Calculated properties

At the r²SCAN level, a Ga atom (with a share of the trapped electrons; neighbours O at 1.83, 1.90 and 1.95 Å; nearest metal Zn at 2.44 Å; 2.75 Å from the defect) at an O vacancy holding one H (charge -1; as H on metal; the missing O was bonded to 2 Ga and 1 Zn; nearest metals Ga at 1.8 Å, Zn at 1.9 Å, Ga at 2.7 Å, Ga at 3.1 Å and Ga at 3.4 Å) in non-crystalline In–Ga–Zn oxide with [In]:[Ga]:[Zn] = 1:1:4 (remark: a learned potential made the glass; it may ionize in a larger cell; metals trap two of the electrons, and in HSE06 such forms are almost never as stable as charge +1) shows a s-electron gain inside the atomic sphere vs. the same atom with no defect of 0.11.
According to r²SCAN, a Zn atom (with a share of the trapped electrons; neighbours O at 1.91, 1.98 and 2.08 Å; nearest metal Zn at 2.61 Å; 4.59 Å from the defect) at interstitial H (charge -1; as a hydroxyl; nearest metals In at 2.5 Å, In at 2.6 Å, Zn at 2.6 Å, Zn at 2.8 Å and In at 2.9 Å) in non-crystalline In–Ga–Zn oxide with [In]:[Ga]:[Zn] = 1:1:2 (remark: a learned potential made the glass; metals trap two of the electrons, and in HSE06 such forms are almost never as stable as charge +1) has a s-electron gain inside the atomic sphere vs. the same atom with no defect of 0.04.
At the r²SCAN level, a Ga atom (with a share of the trapped electrons; neighbours O at 1.83, 1.97 and 2.02 Å; nearest metal In at 2.64 Å; 2.2 Å from the defect) at an O vacancy holding one H (charge -1; as H on metal; the missing O was bonded to 1 In and 3 Ga; nearest metals Ga at 1.8 Å, Ga at 2.2 Å, In at 2.2 Å, Ga at 2.4 Å and Ga at 3.0 Å) in non-crystalline In–Ga–Zn oxide with [In]:[Ga]:[Zn] = 1:3:2 (remark: a learned potential made the glass; metals trap two of the electrons, and in HSE06 such forms are almost never as stable as charge +1; includes a lasting rearrangement of the glass) shows a s-electron gain inside the atomic sphere vs. the same atom with no defect of 0.09.
According to r²SCAN, a Ga atom (with a share of the trapped electrons; neighbours O at 1.92, 2.07 and 2.16 Å; H at 1.70 Å; nearest metal Ga at 2.54 Å; 1.17 Å from the defect) at an O vacancy holding one H (charge -1; as H on metal; the missing O was bonded to 2 Ga and 1 Zn; nearest metals Ga at 1.2 Å, Ga at 1.8 Å, Zn at 2.5 Å, Ga at 3.3 Å and Ga at 3.3 Å) in amorphous gallium zinc oxide with an atomic Ga:Zn ratio of 5:1 (remark: a learned potential made the glass; metals trap two of the electrons, and in HSE06 such forms are almost never as stable as charge +1) has a s-electron gain inside the atomic sphere vs. the same atom with no defect of 0.10.
According to r²SCAN, an In atom (with a share of the trapped electrons; neighbours O at 2.05, 2.10, 2.16 and 2.28 Å; nearest metal In at 2.77 Å; 5.5 Å from the defect) at interstitial H (charge -1; as a hydroxyl; nearest metals In at 2.5 Å, In at 2.6 Å, In at 2.8 Å, In at 2.8 Å and Zn at 3.4 Å) in amorphous In-Ga-Zn oxide (In:Ga:Zn = 10:1:1) (remark: a learned potential made the glass; it may ionize in a larger cell; metals trap two of the electrons, and in HSE06 such forms are almost never as stable as charge +1) has a s-electron gain inside the atomic sphere vs. the same atom with no defect of 0.08.
According to r²SCAN, an In atom (with a share of the trapped electrons; neighbours O at 2.13, 2.14, 2.17 and 2.20 Å; nearest metal Zn at 2.68 Å; 2.29 Å from the defect) at an O vacancy (charge 0; the missing O was bonded to 1 In and 4 Zn; nearest metals Zn at 1.7 Å, Zn at 1.7 Å, In at 2.3 Å, Zn at 2.3 Å and Zn at 2.4 Å) in amorphous In-Zn oxide (In:Zn = 1:5) (remark: a learned potential made the glass; it may ionize in a larger cell) has a s-electron gain inside the atomic sphere vs. the same atom with no defect of 0.07.
At the r²SCAN level, an In atom (with a share of the trapped electrons; neighbours O at 2.19, 2.30, 2.37 and 2.56 Å; nearest metal Zn at 2.87 Å; 2.26 Å from the defect) at an O vacancy holding one H (charge -1; as H on metal; the missing O was bonded to 2 In and 2 Zn; nearest metals Zn at 1.6 Å, Zn at 2.2 Å, In at 2.3 Å, In at 2.6 Å and Zn at 3.1 Å) in amorphous InGaZnO₄ (a-InGaZnO₄) (remark: a learned potential made the glass; it may ionize in a larger cell; metals trap two of the electrons, and in HSE06 such forms are almost never as stable as charge +1; includes a lasting rearrangement of the glass) shows a s-electron gain inside the atomic sphere vs. the same atom with no defect of 0.31.
At the r²SCAN level, a Ga atom (with a share of the trapped electrons; neighbours O at 1.86, 1.88 and 1.91 Å; nearest metal Ga at 2.43 Å; 3.22 Å from the defect) at an O vacancy holding one H (charge -1; as H on metal; the missing O was bonded to 3 Ga; nearest metals Ga at 1.9 Å, Ga at 2.0 Å, Ga at 2.6 Å, Ga at 3.2 Å and Ga at 3.4 Å) in amorphous indium gallium oxide with an atomic In:Ga ratio of 1:5 (remark: a learned potential made the glass; metals trap two of the electrons, and in HSE06 such forms are almost never as stable as charge +1) shows a s-electron gain inside the atomic sphere vs. the same atom with no defect of 0.11.
At the r²SCAN level, a Ga atom (with a share of the trapped electrons; neighbours O at 1.88, 1.88 and 1.90 Å; nearest metal In at 2.77 Å; 1.32 Å from the defect) at an O vacancy (charge 0; the missing O was bonded to 2 In, 1 Ga and 1 Zn; nearest metals Ga at 1.3 Å, In at 2.0 Å, In at 2.4 Å, Zn at 2.5 Å and In at 3.5 Å) in non-crystalline In–Ga–Zn oxide with [In]:[Ga]:[Zn] = 4:1:1 (remark: a learned potential made the glass) shows a s-electron gain inside the atomic sphere vs. the same atom with no defect of 0.12.
At the r²SCAN level, a Ga atom (with a share of the trapped electrons; neighbours O at 1.89, 2.01 and 2.06 Å; nearest metal Ga at 2.63 Å; 1.43 Å from the defect) at an O vacancy (charge 0; the missing O was bonded to 2 Ga and 1 Zn; nearest metals Ga at 1.4 Å, Ga at 1.5 Å, Zn at 2.1 Å, Ga at 2.8 Å and Ga at 3.7 Å) in amorphous In-Ga-Zn oxide (In:Ga:Zn = 2:1:1) (remark: a learned potential made the glass) shows a s-electron gain inside the atomic sphere vs. the same atom with no defect of 0.08.
At the r²SCAN level, a Ga atom (with a share of the trapped electrons; neighbours O at 1.85, 1.93, 2.04 and 2.12 Å; nearest metal Ga at 2.48 Å; 2.69 Å from the defect) at interstitial H (charge -1; as a hydroxyl; nearest metals Ga at 2.4 Å, Ga at 2.7 Å, Ga at 3.6 Å, Ga at 3.7 Å and Ga at 3.7 Å) in amorphous Ga2O3 (remark: a learned potential made the glass; metals trap two of the electrons, and in HSE06 such forms are almost never as stable as charge +1) shows a s-electron gain inside the atomic sphere vs. the same atom with no defect of 0.05.
At the r²SCAN level, a Ga atom (with a share of the trapped electrons; neighbours O at 1.89, 1.89 and 1.98 Å; nearest metal Zn at 2.38 Å; 2.68 Å from the defect) at interstitial H (charge -1; as a hydroxyl; nearest metals Ga at 2.3 Å, Zn at 2.4 Å, Ga at 2.7 Å, Ga at 2.8 Å and Zn at 2.9 Å) in amorphous gallium zinc oxide with an atomic Ga:Zn ratio of 1:2 (remark: a learned potential made the glass; metals trap two of the electrons, and in HSE06 such forms are almost never as stable as charge +1) shows a s-electron gain inside the atomic sphere vs. the same atom with no defect of 0.11.